Computed values

We ran scalar-relativistic PBE0 on the Be + K system (two neutral atoms in free space) (ΔE = E$_{pair}$ − ΣE_atom, lowest electronic state identified) (remark: not checked against measurements) and found that its interaction energy at a separation of 0.7 Å is 102.4 eV, its interaction energy at a separation of 0.8 Å is 68.77 eV, its interaction energy at a separation of 0.9 Å is 45.70 eV, its interaction energy at a separation of 1 Å is 30.48 eV, its interaction energy at a separation of 1.1 Å is 20.70 eV and its interaction energy at a separation of 1.2 Å is 14.49 eV.

When gaseous ZrCl3(NEtMe) (name: trichloro(ethylmethylamido)zirconium) is calculated with ωB97M-V without VV10//ωB97X-D3(BJ) (remark: not checked against measurements), the rotationally averaged electronic polarisability in the static limit is 19.3 Å³.

We ran r2SCAN molecular dynamics on the recoil ejection of Br from the surface of Si(111) with singly terminated top-layer atoms (7.8 per nm² carrying Br instead of H, any others keeping H) (outermost Br atom with 1 Br-Si bond to the surface, recoil along the outward surface normal, 1.15 nm² cell, 0 K) (remark: this method missed its lab check on differences between elements' cohesive energies; from the kinematics of one elastic head-on hit from behind, so not a sputtering threshold) and found that its minimum He projectile energy E$_{min}$ for the threshold recoil is 25.2 eV, its minimum Ne projectile energy E$_{min}$ for the threshold recoil is 7.12 eV, its minimum Ar projectile energy E$_{min}$ for the threshold recoil is 5.16 eV, its minimum Kr projectile energy E$_{min}$ for the threshold recoil is 4.59 eV, its minimum Xe projectile energy E$_{min}$ for the threshold recoil is 4.87 eV and its min. e-beam energy for threshold recoil is 146 keV.

We ran ωB97M-V//ωB97X-D3(BJ) on the gas-phase ligand exchange via proton transfer WCl$_5$ + HN(CH$_3$)$_2$ → W(N(CH$_3$)$_2$)Cl$_4$ + HCl and found that its Eckart tunnelling correction κ for the highest-energy TS at 100 °C is 1.3, its Eckart tunnelling correction κ for the highest-energy TS at 200 °C is 1.2, its Eckart tunnelling correction κ for the highest-energy TS at 300 °C is 1.1 and its Eckart tunnelling correction κ for the highest-energy TS at 400 °C is 1.1.

When the reaction MoO2(acac)2* + O* → MoO2(CH3C(O)CHC(CH2)O)(acac)* + OH* on Mo(111) (acac: acetylacetonate) is calculated with RPBE//rev-vdW-DF2 (remark: this method puts whole depositions too far uphill), the surface reaction energy ΔE, each adsorbate in its own cell is -0.37 eV.

When gaseous GaMe(AsH3)⁺ (doublet, cation of: (arsine)(methyl)gallium) is calculated with ωB97X-D3(BJ), the gallium–carbon distance is 1.975 Å, the gallium–arsenic distance is 2.617 Å and the As-Ga-C bond angle is 111 deg.

When an O atom (bonded to H and C) of intact adsorbed ethylene glycol on bare (111)-oriented copper surface (adsorbate coverage of 1.14 per nm²) is calculated with r2SCAN ΔSCF on r2SCAN+rVV10 geometries, the binding energy E$_b$ of the oxygen 1s level with respect to the Fermi energy after calibration to one experimental line is 532.55 eV.

We ran scalar-relativistic r2SCAN on the Cu + Mo system (two neutral atoms in free space) (minimum-energy electronic state among those found) and found that its relative energy E$_{rel}$ of the second-lowest vs. the lowest electronic configuration found at 0.35 Å is 0.96 eV, its relative energy E$_{rel}$ of the second-lowest vs. the lowest electronic configuration found at 0.4 Å is 0.60 eV, its relative energy E$_{rel}$ of the second-lowest vs. the lowest electronic configuration found at 0.45 Å is 0.13 eV, its relative energy E$_{rel}$ of the second-lowest vs. the lowest electronic configuration found at 0.5 Å is 0.11 eV, its relative energy E$_{rel}$ of the second-lowest vs. the lowest electronic configuration found at 0.6 Å is 0.73 eV and its relative energy E$_{rel}$ of the second-lowest vs. the lowest electronic configuration found at 0.7 Å is 0.66 eV.

We ran transition-state theory on rev-vdW-DF2//r2SCAN+rVV10 on the reaction O-H* + HfCl4 → O-HfCl3* + HCl at a full inhibitor layer of acetylacetone (enol) (bound by Hacac + OH* → C5H7O2* + H2O; 3.3 per nm²) on amorphous HfO2 with 6.7 OH per nm² (1.19 nm² cell, gas at 10 Pa) (remark: not checked against measurements; from a constrained structure, not a true saddle; one patch of a glass that a learned potential made; the top may be a constrained point on the way into the layer; with estimated vibrations) and found that its log10 of the first-order rate constant for reaction of the adsorbed species, in s⁻¹, at 250 °C is 3.6.

When wurtzite Al$_{0.67}$Sc$_{0.33}$N co-doped with Ti on 4.17% of cation sites and C on 4.17% of anion sites (zero external stress, random alloy modelled by one Al$_{30}$Sc$_{16}$Ti$_2$C$_2$N$_{46}$ SQS) is calculated with r2SCAN+rVV10, the V/N$_{cation}$ is 23.19 Å³, the axial ratio is 1.512 and the average internal structural parameter u is 0.3995.

We ran r2SCAN + Landauer transport on Al substituting for Ru at the Σ3 (111)[1-10] symmetric tilt grain boundary in CsCl-type RuAl (6.49 solute atoms per nm²) (remark: this method missed its lab check on pure metals' clean boundaries; may not be converged) and found that its increase in resistance-area product over the clean boundary is 1.26 fΩ m², its ASR (area-specific resistance) is 2.76 fΩ m², its R̄ is 79.3 % and its Landauer–Büttiker conductance per unit area is 0.2872 ×10¹⁵ S/m².

When a PKA on the Si sublattice of ordered Si$_{0.5}$Ge$_{0.5}$ (F$\bar{4}$3m) (144-atom cell, T = 0 K, struck atom bound to 4 Ge atoms, initial momentum tilted about 3° from [110] and 38° from the direction of a bonding partner, Si atom 3.9 Å forward along the recoil axis at a lateral offset of 0.2 Å) is calculated with r2SCAN molecular dynamics (remark: not checked against measurements), the threshold displacement energy for any permanent damage is 19.7 eV and the E$_d$ (Frenkel defect, not necessarily of the primary knock-on atom) is 19.7 eV.

When a Mo atom (in Cl3MoO; bonded to O and 3 Cl, and to Co of the surface) of the adsorbed product of the step MoOCl4 → MoOCl3* + Cl* on bare (0001)-oriented cobalt surface (adsorbate coverage of 1.19 per nm²) is calculated with r2SCAN+rVV10 (remark: the product may have lower forms), the bonded Mo–O distance is 1.98 Å, the shortest Mo–Cl bond length is 2.37 Å, the largest bonded Mo–Cl distance is 2.59 Å, the Mo(adsorbate)-Co(surface) bond distance is 2.23 Å and the height above the topmost non-hydrogen atom of the adsorbate-free surface is 1.9 Å.

When the reaction Si-O + H2O → Si-OH + H-O of one molecule with one Si-O bond in MgSiO$_3$ glass (at one 1.71 Å bond picked for a low product, with the attacked Si bonded to 4 O, and the leaving O to 2 Si and 1 Mg at angles of 112° and 112° to the bond, before the molecule comes) is calculated with r2SCAN+rVV10 (remark: a learned potential made the glass), the QTAIM charge of the attacked Si center is 3.22 e and the Bader charge of the leaving oxygen is -1.67 e.

We ran RPBE ΔSCF on r2SCAN+rVV10 geometries on an N atom (bonded to 2 C and Hf, and to Rh of the surface; one of 3 alike) of intact adsorbed HfCp(NMe2)3 on bare Rh(111) (coverage 1.01 per nm²) (remark: its lab check passed, but had no case like this) and found that its binding energy E$_b$ of the nitrogen 1s level with respect to the Fermi energy after calibration to one experimental line is 398.81 eV.

When a Zn atom (bonded to 4 O at 1.91 to 2.03 Å) in amorphous InGaZnO4 (defect-free, quenched sample 6) is calculated with r2SCAN with semicore states (remark: such values missed their lab check; a learned potential made the glass), the ⁶⁷Zn C_Q is 21.4 MHz.